{"compound": "Pt3Sn(111) on a GaPO4(01−12) substrate", "method": "r2SCAN+rVV10", "remark": "this method failed a lab check: a work of adhesion's change between two substrates", "work of separation [J/m²]": 0.82, "work of adhesion (at most twice the metal's surface energy) [J/m²]": 0.82, "contact angle [degrees]": 121}
{"compound": "TiPtGe(110) [F-43m] deposited on ZrS3(001) [P21/m]", "method": "r2SCAN+rVV10", "work of separation [J/m²]": 1.52, "shortest distance across [Å]": 2.28, "interface dipole [eV]": -0.40}
{"compound": "Re(0001) on an YTaO4(−111) substrate", "method": "r2SCAN+rVV10", "remark": "this method failed a lab check: a work of adhesion's change between two substrates", "work of separation [J/m²]": 1.60, "work of adhesion (at most twice the metal's surface energy) [J/m²]": 1.60, "contact angle [degrees]": 120}
{"compound": "NbB2(0001) [P6/mmm] deposited on SiGe(110) [F-43m]", "method": "r2SCAN+rVV10", "remark": "this method failed a lab check: work of separation", "work of separation [J/m²]": 3.98}
{"compound": "YSi2(10-11) [P6/mmm] deposited on AgTcO4(001) [I41/a]", "method": "r2SCAN+rVV10", "remark": "this method failed a lab check: work of separation", "work of separation [J/m²]": 2.24}
{"compound": "TaAs(101) [I41md] deposited on CaSnF6(01-12) [R-3]", "method": "r2SCAN+rVV10", "remark": "this method failed a lab check: work of separation", "work of separation [J/m²]": 0.74}
{"compound": "Ba2SnO4(001) [I4/mmm] deposited on PrScO3(101) [Pnma]", "method": "r2SCAN+rVV10", "work of separation [J/m²]": 2.23, "shortest distance across [Å]": 2.08, "interface dipole [eV]": -1.25}
{"compound": "Fd-3m LaMg2(100) on Pmc21 AlGaN2(010) [wurtzite (10-10)]", "method": "r2SCAN+rVV10", "remark": "this method failed a lab check: work of separation", "work of separation [J/m²]": 2.22}
{"compound": "La(0001) [P63/mmc] deposited on PtSe2(0001) [P-3m1]", "method": "r2SCAN+rVV10", "work of separation [J/m²]": 2.28, "shortest distance across [Å]": 3.01, "contact potential [eV]": -1.58}
{"compound": "Hf2S(10-12) [P63/mmc] deposited on ScTaO4(11-1) [P2/c]", "method": "r2SCAN+rVV10", "remark": "this method failed a lab check: work of separation", "work of separation [J/m²]": 2.52}
{"compound": "InN(11-20) [P63mc] deposited on SiSe2(010) [Ibam]", "method": "r2SCAN+rVV10", "work of separation [J/m²]": 0.44, "shortest distance across [Å]": 2.98, "interface dipole [eV]": 0.73}
{"compound": "MoS2(0001) [P63/mmc] deposited on YTaO4(001) [P2/c]", "method": "r2SCAN+rVV10", "work of separation [J/m²]": 0.34, "shortest distance across [Å]": 2.95, "interface dipole [eV]": -0.06}
{"compound": "P3121 Te(10-10) on F-43m GaN(100)", "method": "r2SCAN+rVV10", "work of separation [J/m²]": 2.02, "shortest distance across [Å]": 1.95, "interface dipole [eV]": -2.72}
{"compound": "CoGe(001) [C2/m] deposited on PrCd(100) [Pm-3m]", "method": "r2SCAN+rVV10", "work of separation [J/m²]": 3.55, "shortest distance across [Å]": 2.60, "contact potential [eV]": 1.15}
{"compound": "Fm-3m NiSi2(111) on Fm-3m DyH2(111)", "method": "r2SCAN+rVV10", "work of separation [J/m²]": 2.96, "shortest distance across [Å]": 2.89, "contact potential [eV]": 1.48}
{"compound": "Cmcm TaB(111) on R-3m PtCoO2(0001)", "method": "r2SCAN+rVV10", "work of separation [J/m²]": 6.32, "shortest distance across [Å]": 2.05, "contact potential [eV]": -0.84}
{"compound": "NiGe(001) [Pnma] deposited on LuMg(100) [Pm-3m]", "method": "r2SCAN+rVV10", "work of separation [J/m²]": 4.00, "shortest distance across [Å]": 2.67, "contact potential [eV]": 1.30}
{"compound": "AlInAs2(001) [P-4m2] [zincblende (100)] deposited on SrO(100) [Fm-3m]", "method": "r2SCAN+rVV10", "work of separation [J/m²]": 0.82, "shortest distance across [Å]": 2.19, "interface dipole [eV]": 2.35}
{"compound": "SrPd5(0001) [P6/mmm] deposited on Y2BiO2(001) [I4/mmm]", "method": "r2SCAN+rVV10", "work of separation [J/m²]": 3.34, "shortest distance across [Å]": 2.67, "contact potential [eV]": 1.03}
{"compound": "NdN(100) [Fm-3m] deposited on Sr3Sn2O7(100) [Cmcm]", "method": "r2SCAN+rVV10", "work of separation [J/m²]": 0.70, "shortest distance across [Å]": 2.53, "interface dipole [eV]": 0.90}
{"compound": "CdSnP2(110) [I-42d] deposited on CuBr(110) [F-43m]", "method": "r2SCAN+rVV10", "work of separation [J/m²]": 0.99, "shortest distance across [Å]": 2.16, "interface dipole [eV]": -0.19}
{"compound": "LaRh2(111) [Fd-3m] deposited on Nb(111) [Im-3m]", "method": "r2SCAN+rVV10", "work of separation [J/m²]": 3.65, "shortest distance across [Å]": 2.47, "contact potential [eV]": -0.85}
{"compound": "CdZnTe2(100) [P-4m2] [zincblende (110)] deposited on ScAuSn(110) [F-43m]", "method": "r2SCAN+rVV10", "work of separation [J/m²]": 1.59, "shortest distance across [Å]": 2.60, "interface dipole [eV]": -0.11}
{"compound": "TiN(001) on a RhSi(001) substrate", "method": "r2SCAN+rVV10", "work of separation [J/m²]": 1.76, "work of adhesion (at most twice the metal's surface energy) [J/m²]": 1.76, "contact angle [degrees]": 91, "spacing [Å]": 2.11}